DFT results

[HSE06 ΔSCF on r²SCAN+rVV10 geometries] α-cristobalite SiO2(101) with 4.9 single silanols per nm², C atom (bonded to 2 H, C and Ga; one of 3 alike) of intact adsorbed GaEt3, coverage 0.61 per nm² (remark: its lab check passed, but had no case like this): core-level C 1s binding energy (from the vacuum level of the adsorbate-free surface, calibrated to one measured line) = 288.86 eV
[HSE06 ΔSCF on r²SCAN+rVV10 geometries] β-Si3N4(0001) with 6.0 NH2 and 6.0 NH per nm², C atom (in C10H24MoN3; bonded to N and 3 C; one of 2 alike) of the adsorbed product of the step N-H* + Mo(NtBu)2(NMe2)2 → N-Mo(NtBu)2(NMe2)* + HNMe2, coverage 0.67 per nm² (remark: its lab check passed, but had no case like this; the product may have lower forms): core-level C 1s binding energy (from the vacuum level of the adsorbate-free surface, calibrated to one measured line) = 290.31 eV
[RPBE ΔSCF on r²SCAN+rVV10 geometries] clean Ir(111), C atom (in C6H18HfN3; bonded to 3 H and N; C-N 1.47 Å; one of 5 alike) of the adsorbed product of the step Hf(NMe2)4 → Hf(NMe2)3* + NMe2*, coverage 0.98 per nm² (remark: its lab check passed, but had no case like this; the product may have lower forms): core-level C 1s binding energy (from the Fermi level, calibrated to one measured line) = 285.28 eV
[HSE06 ΔSCF on r²SCAN+rVV10 geometries] HfO₂(-111) (monoclinic, hydroxylated, 2.3 terminal OH nm⁻² + 2.3 bridging OH nm⁻²), C atom (bonded to O and 2 C, and to O of the surface) of intact adsorbed acetylacetone (enol), coverage 0.76 per nm² (remark: its lab check passed, but had no case like this; at best metastable, as a reacted form is lower; a bond of the surface opens): core-level C 1s binding energy (from the vacuum level of the adsorbate-free surface, calibrated to one measured line) = 292.96 eV
[PBEsol ΔSCF on r²SCAN+rVV10 geometries] bare a-InGaZnO₄ surface, C atom (bonded to 3 H and C; C-C 1.53 Å; 0.3 Å below the adsorbate-free surface's top heavy atom) of intact adsorbed GaEt3, coverage 0.86 per nm² (remark: its lab check passed, but had no case like this; one small patch, and a learned potential made the glass; partly dissociated, with a bond stretched by over 18%; at best metastable, as a reacted form is lower): core-level C 1s binding energy (from the vacuum level of the adsorbate-free surface, calibrated to one measured line) = 290.16 eV
[r²SCAN ΔSCF on r²SCAN+rVV10 geometries] α-Al₂O₃ (0001) (hydroxylated, bridging OH: 15.3 nm⁻²), C atom (in a molecule with no bond to the surface; bonded to 3 H and C; one of 2 alike) of intact adsorbed iPrOH, coverage 0.73 per nm²: core-level C 1s binding energy (from the vacuum level of the adsorbate-free surface, calibrated to one measured line) = 289.60 eV
[PBEsol ΔSCF on r²SCAN+rVV10 geometries] clean Ru(0001), C atom (in C8H24N4Ta; bonded to 3 H and N; one of 8 alike) of the adsorbed product of the step Ta(NMe2)5 → Ta(NMe2)4* + NMe2*, coverage 0.99 per nm² (remark: its lab check passed, but had no case like this; the product may have lower forms): core-level C 1s binding energy (from the Fermi level, calibrated to one measured line) = 285.57 eV
[PBEsol ΔSCF on r²SCAN+rVV10 geometries] RuAl(110) (clean surface), C atom (bonded to 3 H and N; one of 3 alike) of intact adsorbed NMe3, coverage 1.00 per nm² (remark: its lab check passed, but had no case like this): core-level C 1s binding energy (from the Fermi level, calibrated to one measured line) = 285.68 eV